DFT results

crystal, symmetry, theory, result
NbBiSr2O6, "Pn-3, No. 201", DFT-r2SCAN, "band gap pressure coefficient -21.7 meV/GPa; theoretical V(dE_g/dV) 3.06 eV; theoretical direct band gap deformation potential ∂Eg,dir/∂ln V 3.06 eV; bulk modulus B 141 GPa"
PdSrO2, "Cmcm, No. 63", DFT-r2SCAN, zz component of the Sr electric-field-gradient tensor in its principal axis system -13.1 ×10²¹ V/m²; EFG asymmetry parameter η at the Sr site 0.99; absolute value of eQV_zz/h at the strontium nucleus 96.4 MHz; highest ν_NQR(Sr) 14.7 MHz; zz component of the O electric-field-gradient tensor in its principal axis system -11.0 ×10²¹ V/m²; EFG asymmetry parameter η at the O site 0.02